formula; space group; case; functional; remark; result
SiO2(101) (α-cristobalite, OSiMe3: 2.4 nm⁻², OH: 2.4 nm⁻²); -; "Si atom (in a molecule with no bond to the surface; bonded to H and 3 N) of intact adsorbed SiH(NMe2)3, areal coverage of 0.61 per square nanometer"; r2SCAN ΔSCF on r2SCAN+rVV10 geometries; "not checked against measurements; one of several forms of this termination"; "Si 2p3/2 binding energy shift referenced to Si bonded to H and 3 N in gaseous SiH(NMe2)3 -0.31 eV; initial-state part of the Si 2p3/2 shift (relative to Si bonded to H and 3 N in gaseous SiH(NMe2)3) 0.43 eV; final-state (screening) part of the Si 2p3/2 shift (relative to Si bonded to H and 3 N in gaseous SiH(NMe2)3) -0.74 eV"
the reaction Ru(PhEt)(chd)* → Ru(chd)* + PhEt* on Ru(0001) precovered with 7.5 CO per nm²; -; 1.59 nm² cell, PhEt: ethylbenzene, chd: 1,3-cyclohexadiene; r2SCAN+rVV10//rev-vdW-DF2; "the same calculation in rev-vdW-DF2 missed its lab check on clean surfaces' barriers; any barrier to entering the layer is left out; DFT didn't follow the whole path; the saddle is mainly another motion than the bond's breaking"; apparent activation barrier, referenced to the gas-phase reactant -1.19 eV
an extra Co atom in amorphous GeSe; -; charge 0, mean over cells; r²SCAN; a learned potential made the glass; "Q_Bader(Co) at the initial minimum of the migration path 0.27 e; M_tot (initial state of migration) 1 μ_B; nearest-neighbour distance of Co in the initial state of migration 2.29 Å; E_strain of the glass (initial state of migration) 1.25 eV"
interstitial H in amorphous In-Si oxide (In:Si = 14:1); -; Fermi level at the conduction band minimum, against ½H2; HSE06; "a learned potential made the glass; not checked against measurements"; "SD over samples of the formation energy at the ground-state site, q = +1 0.14 eV; standard deviation of the per-sample minimum formation energy over sites for q = -1 (non-hydride configurations excluded at q = -1) 0.31 eV"
Sc adatom on a free-standing 1T-ZrS2 monolayer with a nearest-neighbour S divacancy across the layer, one vacancy in the top and one in the bottom face; -; -; r2SCAN+rVV10; "this method missed its lab check; may not be converged; includes a lasting relaxation of the sheet; the empty opening is metastable; the highest hop lies on one face, not in the crossing"; "energy at the top of the pass-through barrier, relative to the atom far from the sheet -3.64 eV; formation energy of the pass-through transition state, referenced to bulk Sc 0.55 eV; energy at the through-sheet saddle point with respect to an adatom on the defect-free sheet 1.18 eV"
H interstitial in an amorphous In-Ge mixed oxide (In:Ge = 5:1 by moles of metal); -; 155-atom supercell, sample 6; HISS + transition-state theory with r2SCAN prefactors; "a learned potential made the glass; the activation energy is too high, to judge by measurements on In-Ga-Zn oxides"; "Ea from an Arrhenius fit of the defect diffusivity over 100–400 °C, charge state +1 1.26 eV; log10 of the Arrhenius prefactor of the diffusivity in cm²/s for charge +1 between 100 and 400 °C -0.4"
substitutional C on the N site near the interface of Al2O3 on GaN(0001); -; d = 1.5 Å into GaN, interface 1: Ga-polar GaN(0001)/Al2O3; HSE06; "one site in one model; a metastable level; this method missed its lab check"; "ε(+1/0) − E_VBM, GaN 0.36 eV; ε(0/-1) − E_VBM, GaN 0.77 eV"
gas-phase reaction Al(CH3CH(CH3)O)(CH3)2 + CH3SH → Al(CH3S)(CH3)2 + CH3CH(CH3)OH; -; -; r2SCAN-D4//ωB97X-D3(BJ); "the same calculation in ωB97M-V missed its lab check on activation energies; the saddle lies below the separated products"; Δ‡H at 298 K (singlet PES, referenced to separated reactants) -39.5 kJ mol⁻¹
w-AlN; -; Si-on-Al substitution next to a Ti-on-Al substitution, charge +1, spin 1/2, about C1 symmetry, nucleus: Al with 4 N at 1.87 to 1.95 Å, 3.17 Å from the atom with the most spin; PBEsol on HSE06 geometries; the isotropic part lacks core polarization; "a_iso(²⁷Al) 16.2 MHz; ²⁷Al dipolar hyperfine coupling b (A∥ = a_iso + 2b) 1.37 MHz"
MgZnO2; Pmc21; Ru on Zn's site, an ordered alloy; r²SCAN; this charge state isn't settled; "d_min(Ru–O), q = +1 2.01 Å; magnitude of the Ru displacement from its lattice site for defect charge +1 0.35 Å"
the reaction Ir(MeCp)(chd)* → Ir(cyclo[C(CH2)CHCHCHCH])(chd)* + H* on Ir(211) precovered with 7.7 NH per nm²; -; 1.82 nm² cell, chd: 1,3-cyclohexadiene; optB88-vdW//rev-vdW-DF2; "the same calculation in rev-vdW-DF2 missed its lab check on clean surfaces' barriers; it binds differently on the clean surface"; transition-state energy relative to that on the clean surface, both referenced to the gas phase 2.45 eV
amorphous InGaZnO_x (In/Ga/Zn molar ratio 5/1/6); -; "In atom (with a share of the trapped electrons; neighbours O at 2.10, 2.11, 2.23 and 2.25 Å; nearest metal In at 2.88 Å; 2.35 Å from the defect) at an O vacancy with one H 2.5 Å away (charge -1; as H on metal; the missing O was bonded to 3 In; the metals nearest to the vacant site are In at 1.9 Å, In at 2.2 Å, In at 2.4 Å, In at 2.5 Å and Ga at 3.6 Å)"; LAK on r2SCAN geometries; "such values missed their lab check, which had only other elements; a learned potential made the glass; it may ionize in a larger cell; metals trap two of the electrons, and in HSE06 such forms are almost never as stable as charge +1; includes a lasting rearrangement of the glass"; "¹¹⁵In quadrupolar coupling constant C_Q 263 MHz; EFG asymmetry parameter η 0.48"
bare Au(100) following sulfur adsorption, 0.7 × 10¹⁴ cm⁻² S added; -; surface unit cell of 1.34 nm²; r2SCAN+rVV10; from a provisional projection; "⟨ICOHP⟩ of intact Au–Au back bonds, before modification, surface Au sites taking up 1 added S -0.71 eV; post-modification mean ICOHP of surviving Au-Au back bonds at surface Au bonded to 1 added S -0.62 eV"
rock salt MgO; -; Ti-on-Mg substitution next to a H interstitial, charge 0, spin 1/2, about Cs symmetry, nucleus: Ti with 1 H at 1.62 Å and 6 O at 2.15 to 2.18 Å, part of the defect and with the most spin; DD-PBE0 on HSE06 geometries; "transition-metal guests' couplings missed their lab check; the orbital term is left out, and may be large"; A_dip(⁴⁷Ti) (A∥ = A_iso + 2A_dip) 16.7 MHz
pristine Al(111); -; ordered monolayer of the alcohol C12H26O (R-OH → RO* + ½ H2, R = dodecyl), 4.84 molecules per square nanometre, with 1 in the computational cell; rev-vdW-DF2; -; "number of gauche defects in the tails 0 per cell; mean number of adsorbate–substrate bonds 3 per molecule; avg. bond length, adsorbate O to substrate Al 2.06 Å"
CaF2; Fm-3m; O on F's site, net spin 1 μB at charge +2 and 0 μB at charge +1; HISS; such values missed their lab check; "energy released on relaxing charge state +2 from the equilibrium geometry of charge state +1 to its own 2.11 eV; Huang–Rhys factor S for relaxation in charge state +2 from the geometry of charge state +1 61; ħΩ (charge +2, +2/+1 configuration coordinate) 30 meV; energy released on relaxing charge state +1 from the equilibrium geometry of charge state +2 to its own 2.40 eV; Huang–Rhys factor S for relaxation in charge state +1 from the geometry of charge state +2 69; ħΩ (charge +1, +2/+1 configuration coordinate) 31 meV"
Mn in fcc Cu (at the Σ5 (001) twist GB); -; 1.56 solute atoms/nm²; PBEsol; the same calculation in r2SCAN missed its lab check; strongest-binding-site segregation energy, relative to the most stable site in bulk Cu (negative if bound) -0.14 eV
oxidation of the In–As bond in the InAs cluster model In(OH)2(H2O)-AsH2 by H2O2 in aqueous solution; -; extra explicit H2O: 2, etchant: 1 mol/L, reaction type: multistep oxidation; PBE0-D3(BJ)/SMD//B3LYP-D4; "this method missed its lab check; the metal has fewer neighbors than in many solids, so may react far more easily than its film; the metal may hold too few waters; ωB97M-V's barriers on metals are below measured ones"; "Gibbs energy of activation at 25 °C taken as the largest increase from the reactants or any preceding minimum 120.4 kJ mol⁻¹; per-bond log10 TST rate (rate in s⁻¹) for 1 M etchant at T = 25 °C -8.3"
Si–O bond cleavage in Si(OH)2F-OSiH3 (a cluster model of SiO2) by OH⁻ in aqueous solution; -; plus 4 explicit H2O, etchant conc. 1 M, proceeding associatively; LC-ωPBE-D3(BJ)/SMD//B3LYP-D4; this method missed its lab check; "Gibbs energy change ΔG for forming the prereaction complex from the separated reactants at 25 °C -31.5 kJ mol⁻¹; Gibbs free energy of the first transition state (Si-O bond formation and 2 H transfers) relative to the separated reactants at 25 °C 29.9 kJ mol⁻¹; G_rel of the intermediate (adduct, 25 °C, separated reactants as reference) -21.4 kJ mol⁻¹; Gibbs energy of the Si–O cleavage transition state (TS2) at 25 °C measured from the reactants at infinite separation 16.6 kJ mol⁻¹; relative Gibbs energy of the post-reaction complex (25 °C, separated reactants as zero) -18.6 kJ mol⁻¹"
4H-SiC; P63mc; C on Si's site next to Mg on Si's site, 4H polytype, charge +1, spin 3/2, on the hexagonal site of Si and the quasi-cubic site of Si, about Cs symmetry, nucleus: C with 3 Si at 1.85 to 1.86 Å and 1 Mg at 2.13 Å, 3.15 Å from the atom with the most spin, mean of 2 alike; HSE06; -; "¹³C hyperfine tensor eigenvalue with the smallest absolute value -0.18 MHz; ¹³C hyperfine tensor eigenvalue with the second-largest absolute value 1.14 MHz; principal ¹³C hyperfine coupling constant of largest magnitude 41.5 MHz; core-polarization contribution to the ¹³C isotropic hyperfine coupling constant -16.4 MHz"
GaN(0001) at an Cl coverage of 3/4 relative to the outermost Ga atoms; -; one impact of a neutral 25 eV Ar atom, incidence 0° from the normal, target 0.1 Å from the outermost atom, Cl, straight path 0.13 Å from Cl elevated 2.1 Å above the top and 0.40 Å from Ga at the top, T_slab = 0 K, depth counted down from the host's highest atom, negative above; r2SCAN molecular dynamics; "the total energy wasn't well conserved; one trajectory, not a mean"; "projectile kinetic energy at 60.6 fs 2.26 eV; projectile kinetic energy at 79.4 fs 2.34 eV; projectile kinetic energy at 98.4 fs 2.35 eV; projectile kinetic energy at 118 fs 2.35 eV"
a-In-Zn-O (cation ratio In:Zn = 1:2); -; "O atom (bonded to 4 Zn; 3.71 Å from the defect) at interstitial H (charge -1; as a hydroxyl; nearest metals Zn at 2.2 Å, Zn at 2.2 Å, Zn at 2.6 Å, In at 2.7 Å and In at 2.9 Å)"; HSE06 on r2SCAN geometries; "such values missed their lab check; a learned potential made the glass; it may ionize in a larger cell; metals trap two of the electrons, and in HSE06 such forms are almost never as stable as charge +1"; ¹⁷O quadrupolar coupling constant C_Q 1.89 MHz
Si2H6(ads) → SiH3SiH2(ads) + H(ads) on Si-terminated tetragonal WSi2(112), CH3-precovered at 4.8 nm⁻²; -; 1.24 nm² surface supercell; harmonic transition-state theory on r2SCAN+rVV10//rev-vdW-DF2; the same calculation in rev-vdW-DF2 missed its lab check on clean surfaces' barriers; "decadic logarithm of the forward rate coefficient in s⁻¹ at 200 °C 3.5; decadic logarithm of the forward rate coefficient in s⁻¹ at 300 °C 4.8; decadic logarithm of the forward rate coefficient in s⁻¹ at 400 °C 5.7; common logarithm of the reaction probability per surface collision from the gas phase at 300 °C, layer blocking not included -8.6"
clean hexagonal La2O3(0001); -; ordered monolayer of the sulfonic acid C8H18O3S (R-SO3H → RSO3* + H*, R = octyl, H* on a surface anion), 3.74 molecules per square nanometre, with 2 in the computational cell; optB88-vdW on rev-vdW-DF2 geometries; "not checked against measurements; includes a rearrangement of the surface"; energy of reaction per attached molecule starting from the unfunctionalised substrate and the gas (negative if downhill) -3.55 eV